{"compound": "La2NiTiO6", "space_group": "R-3, No. 148", "system": "neutral nickel-on-lanthanum antisite (Ni_{La}), 30-atom cell", "method": "PBEsol", "remark": "not the ground state; doubtful: the cell isn't fully relaxed", "total magnetization of the cell [Bohr magnetons]": 7, "highest spin moment of any atom [Bohr magnetons]": 1.510}
{"compound": "LaAlPb2", "space_group": "P-3m1", "method": "LDA", "remark": "doubtful: this method may have relaxed the cell to another structure than the given one", "average DOS within approximately ±0.4 eV of the Fermi level [states/eV per atom]": 0.447}
{"compound": "NaLi4NBr2(11-20) surface", "space_group": "R-3m, No. 166", "system": "9.5 Å film", "method": "r²SCAN", "E_vac − E_CBM [eV]": 1.79}
{"compound": "RbGeSbBr6(11-20) surface", "space_group": "P312, No. 149", "system": "3.6 Å film", "method": "PBEsol+D3(BJ)", "remark": "doubtful: it includes the strain energy of another functional's geometry", "surface energy σ [J m-2]": 0.31}
{"compound": "TiCo(001) surface", "space_group": "Cmcm, No. 63", "system": "4.0 Å film", "method": "HSE06", "average DOS within approximately ±0.2 eV of the Fermi level [states/eV per atom]": 0.494}
{"compound": "Mg2Au", "space_group": "Pnma, No. 62", "system": "neutral magnesium-on-gold antisite (Mg_{Au}), 24-atom cell", "method": "r²SCAN+SOC", "average DOS within approximately ±0.4 eV of the Fermi level [states/eV per atom]": 0.320}
{"compound": "AuO", "space_group": "C2/c, No. 15", "system": "neutral gold vacancy defect (Vac_{Au}) (next to 4 O), 32-atom cell, O-rich", "method": "AM05", "remark": "doubtful: it includes the strain energy of another functional's geometry", "formation energy [eV]": 1.72}
{"compound": "Ag2Zn3Ga2(001) surface", "space_group": "C2/m, No. 12", "system": "19.6 Å film", "method": "r²SCAN", "surface energy σ [J m-2]": 0.68}
{"compound": "Ge3AsP2", "space_group": "C2/m, No. 12", "system": "substitutional indium on the germanium site (In_{Ge}) (next to 1 Ge and 3 P), 1 in 18", "method": "PET-OMat-S+D3(BJ) (machine-learned potential)", "substitution energy E_sub [eV]": 0.39}
{"compound": "ordered TlOCl0.5Br0.5", "space_group": "Pmm2, No. 25", "method": "HSE06+D3", "theoretical max. energy gap near E_F [eV]": 1.806, "theoretical HOMO-LUMO energy gap ΔE_HL [eV]": 1.806}
{"compound": "Ba2MgAl2As4(010) surface", "space_group": "C2/m, No. 12", "system": "8.1 Å film", "method": "LDA", "ionization potential (IP) [eV]": 3.67}
{"compound": "LaSnSe(100) surface", "space_group": "I4/mmm, No. 139", "system": "4.2 Å film", "method": "r²SCAN", "average DOS within approximately ±0.2 eV of the Fermi level [states/eV per atom]": 0.712}
{"compound": "Na2LiPSe4", "space_group": "I-4", "system": "(100) surface, 7.1 Å film", "method": "r²SCAN", "E_vac − E_CBM [eV]": 3.74}
{"compound": "CaAg2GeS4", "space_group": "I222", "method": "PET-OMAD-S (machine-learned potential)", "mean atomic volume [Å3/atom]": 21.0}
{"compound": "MgOsO4", "space_group": "Cmmm, No. 65", "method": "MS-B86bl", "remark": "doubtful: the gap is so narrow that the bands may be inverted", "average electron effective mass [m_0]": 3.38}
{"compound": "CsKS", "space_group": "P4/nmm, No. 129", "method": "PET-MAD-S 1.6+D3(BJ) (machine-learned potential)", "mean atomic volume [Å3/atom]": 35.0}
{"compound": "FeSb2O6", "space_group": "P42/mnm, No. 136", "system": "neutral oxygen vacancy defect (Vac_{O}) (site 1 of 2), 36-atom cell, from the pure elements", "method": "optPBE-vdW", "remark": "doubtful: it includes the strain energy of another functional's geometry", "formation energy [eV]": 2.93}
{"compound": "Zn2SiO4 (zinc silicate)", "space_group": "R-3, No. 148", "system": "substitutional gold on the zinc site (Au_{Zn}) (site 1 of 2), 1 in 12", "method": "r²SCAN", "total magnetization of the cell [Bohr magnetons]": 1, "highest spin moment of any atom [Bohr magnetons]": 0.362}
{"compound": "CaScCuS3", "space_group": "Cmcm", "method": "HSE06", "theoretical max. energy gap near E_F [eV]": 1.918, "theoretical HOMO-LUMO energy gap ΔE_HL [eV]": 1.918}
{"compound": "ZrIrAs", "space_group": "P-6m2, No. 187", "method": "PBEsol", "mean atomic volume [Å3/atom]": 16.3}
{"compound": "Zr2VSe6", "system": "substitutional bromine on the selenium site (Br_{Se}) in a sheet, 1 in 24", "method": "HSE06", "remark": "doubtful: it includes the strain energy of another functional's geometry", "substitution energy E_sub [eV]": -1.14}
{"compound": "Zr4PdAg", "space_group": "P4/mmm, No. 123", "method": "PBEsol", "theoretical energy band gap [eV]": 0.00}
{"compound": "KMnF4", "space_group": "P21/c", "system": "(010) surface, 11.5 Å film", "method": "HSE06", "theoretical energy band gap [eV]": 4.07}
{"compound": "Ni2Ge (dinickel germanide)", "space_group": "P63/mmc, No. 194", "system": "substitutional chromium on the germanium site (Cr_{Ge}), 1 in 12", "method": "PBEsol", "average DOS within approximately ±0.4 eV of the Fermi level [states/eV per atom]": 0.656, "spin polarization ratio near the Fermi energy [%]": 12.16, "total magnetization of the cell [Bohr magnetons]": 2.779, "highest spin moment of any atom [Bohr magnetons]": 2.299}